At the mBEEF level, InGaAl2N4 in I-42m ((001) biaxial strain, ε = +2.4%) shows a V/N of 12.0 Å^3/atom.